We ran r²SCAN on antimony oxysulfide (Sb2OS2) (C2/m, No. 12) and found that its average distance from Sb to its 3 nearest neighbors is 2.366 Å.